First-principles data

formula & symmetry & system & functional & remark & result \\
\hline
Ca1 Ni4 Sb2 & #166 & - & PBEsol+DMFT & - & largest persistent d-electron local moment in the paramagnet 0.099 Bohr magnetons; largest instantaneous d-shell magnetic moment 0.983 Bohr magnetons; quasiparticle mass renormalisation 1.502 \\
Ag1 I4 Ni1 & #5 & - & PET-OMat-S (machine-learned potential) & doubtful & Debye temperature from elastic constants 85.87 K \\
C6 Ta5 & #65 & - & GGA-PBEsol & doubtful: the cells may differ in a second way, such as a distortion that only some of them made, so their differences needn't come from the stated change & DOS near EF (about ±0.4 eV) 0.181 states/eV per atom \\
Hg3 Se5 Te1 Zn3 & #156 & - & GGA-PBEsol & without LO-TO splitting & top zone-centre optical mode 223 cm^-1 \\
Al2 Ca2 O5 & #71 & cell parameters taken from Sr2Al2O5 & DFT-LDA & - & CBM effective mass 0.49 m_e \\
Y2Pt6Al & C2/m & - & PET-OMat-S (machine-learned potential) & - & V/N 18.3 Å^3/atom \\
ScSe4 & P4/mcc & - & OFR2 & - & calculated bandgap energy 0.00 eV \\
Ge-III & - & +1% equibiaxial strain in (001) & MACE-MPA-0 (machine-learned potential) & - & strain energy 1.909 meV/atom; mean in-plane stress σ∥ (positive = tensile) 1.376 GPa \\
Ag1 I1 Mg2 O6 & #146 & - & HSE06 hybrid DFT & - & calculated bandgap energy 2.20 eV \\
C14H24Pb2 & #12 & - & r2SCAN+D3(BJ) & - & CBM effective mass 2.17 m_e \\
Cs2NaScCl6 double perovskite & Fm-3m & +1% biaxial strain in the (001) plane & GGA-PBEsol & - & strain energy 0.824 meV/atom; mean in-plane stress σ∥ (positive = tensile) 0.453 GPa \\
Mg2LuSbO6 & C2/m & - & r2SCAN meta-GGA & - & photon energy at which the absorption coefficient reaches 10 μm⁻¹ 5.015 eV; spectral reflectance at 589 nm 9.972 %; n(589 nm) 1.923; k at 589 nm 0.000; n(193 nm) 2.144; k at 193 nm 0.322 \\
Cu1 Rh8 & #139 & - & HSE12 & - & DOS near EF (about ±0.2 eV) 0.771 states/eV per atom \\
Au2InAsSe4 & I-4 & on the lattice of Au2GaAsSe4 & HSE06 hybrid DFT & - & calculated minimum direct band gap 1.184 eV \\
Ni2Mo3O8 & P63mc & -1% uniaxial strain along [0001] & GGA-PBEsol & doubtful: a label or description may not fit the structure that was computed & V/N 10.9 Å^3/atom \\
Be1 Li2 Sn1 & #216 & - & r2SCAN meta-GGA & without LO-TO splitting & top zone-centre optical mode 386 cm^-1 \\
Cu2 S5 Sr2 U1 & #12 & +3% [001]/[010] shear strain & optPBE-vdW & - & maximum local spin moment 1.976 Bohr magnetons \\
Ba1 Cu2 Sn2 Y1 & #164 & - & GGA-PBEsol & - & V/N 24.6 Å^3/atom \\
MgLa3O & Pm-3m & at 2 GPa & HSE06 hybrid DFT & - & DOS near EF (about ±0.2 eV) 0.526 states/eV per atom \\
C11H20N2S3 & #1 & - & r2SCAN+D3(BJ) & doubtful: it includes the strain energy of another functional's geometry & formation enthalpy -0.14 eV atom⁻¹ \\
Au1 Ba4 Pt2 Zn1 & #187 & +2.4% equibiaxial strain in (11-20) & sX-LDA & - & calculated bandgap energy 0.00 eV \\
Co1 Cu1 Na1 Se1 Te1 & #156 & cell parameters taken from NaCuMnTeSe & SOGGA & - & net magnetic moment μ 0.47 μB/atom \\
BaPbAu2As2 & P-3m1 & -0.8% biaxial strain in the (11-20) plane & PET-OMAD-S (machine-learned potential) & - & V/N 24.5 Å^3/atom \\
Nb5 Ta1 Ti2 & #131 & - & PET-MAD-S 1.6 (machine-learned potential) & - & second-order elastic constant C44 17.22 GPa; VRH Poisson's ratio 0.438; longitudinal sound velocity vl (polycrystalline) 4.031 km s⁻¹; shear sound speed (polycrystalline) 1.337 km s⁻¹; Debye temperature from elastic constants 173.2 K \\